Computed values

| compound | case | method | remark | result |
|---|---|---|---|---|
| hydroxylated (101) face of α-cristobalite SiO$_2$ with 4.9 OH nm⁻² present as single silanols | gain peak (mostly the O-H stretch of OH bonded to Hf and Si) in the infrared difference spectrum (after less before, reacting groups only, field normal to the surface, 20 cm-1 line width) of the step Hf-O-H* + GaMe3 → Hf-O-GaMe2* + CH4 (earlier: HfCl4 binds at O-H and loses Cl as HCl, then H2O replaces the grafted group's Cl with OH, releasing HCl (three times)), supercell cross-section 1.6 nm² | r²SCAN+rVV10 | such values missed their lab check in r2SCAN+rVV10; the product may have lower forms | ω$_{harm}$ 3647 cm-1 |
| WCl$_6$ adsorbed on (112)-oriented, Si-terminated tetragonal WSi$_2$ after prior adsorption of 7.2 H atoms/nm² | cell cross-section 1.24 nm^2 | RPBE//rev-vdW-DF2 | the same calculation in rev-vdW-DF2 missed its lab check on clean surfaces; the layer rearranges into a higher form than its reference, and a lower one may exist; a ligand has nearly left the adsorbed molecule | E$_{ads}$ (negative if bound) -0.67 eV |
| amorphous 1:2:1 indium-gallium-zinc oxide | O atom (bonded to 2 In, 1 Ga and 1 Zn; 3.21 Å from the defect) at an O vacancy with one H 3.9 Å away (charge -1; as H on metal; the missing O was bonded to 2 Ga and 1 Zn; the metals nearest to the vacant site are Ga at 1.3 Å, Ga at 2.1 Å, In at 2.1 Å, Ga at 3.3 Å and Ga at 3.4 Å) | HSE06 on r²SCAN geometries | such values missed their lab check; a learned potential made the glass; metals trap two of the electrons, and in HSE06 such forms are almost never as stable as charge +1 | ¹⁷O NMR quadrupolar coupling parameter C_Q -1.73 MHz |
| reaction HI* → H* + I* on Mo(110) precovered with 2.3 acac per nm² | 1.75 nm² cell, acac: acetylacetonate | r²SCAN+rVV10//rev-vdW-DF2 | the same calculation in rev-vdW-DF2 missed its lab check on clean surfaces' barriers; the layer has a lower arrangement that the search missed; the saddle is mainly another motion than the bond's breaking | transition-state energy relative to the adsorbed reactant 0.35 eV |